DFT results

Ca$_3$Mn$_3$SnGe$_2$ (#189) by r2SCAN meta-GGA => E$_{form}$ -0.51 eV/atom
Na$_3$Mn$_2$Si$_2$O$_8$ (#1) by DFT (PBE) => maximum magnetic moment on an individual atom 3.47 Bohr magnetons, magnetisation μ$_{0M}$ 0.50 T, magnitude of the spin polarization at the Fermi level 100 %, energy of the lowest non-ferromagnetic order relative to the ferromagnetic state 6 meV per magnetic atom
Li2CrCl4 (Cmmm) by r²SCAN+rVV10 => density 2.57 g/cm^3, formation energy ΔE$_{cp}$ relative to the most competing phases 17 meV/atom, cohesive energy E$_c$ 3.57 eV/atom
MgHfIrIn (F-43m) by optB86b-vdW => net magnetic moment μ 0.00 μB/atom
BaBiO$_2$Cl (#63) by HSE06+D3 => E$_{form}$ -2.18 eV/atom
Li$_4$Fe$_3$F$_{12}$ (#148) by r²SCAN+U => density 3.60 g/cm^3, formation energy ΔE$_{cp}$ relative to the most competing phases -2 meV/atom
KNi$_2$Co$_2$Se$_4$ (#119) by r²SCAN+rVV10 => net magnetic moment μ 0.00 μB/atom
Li$_2$AlSi (#216) by DFT (PBE) => net magnetic moment μ 0.00 μB/atom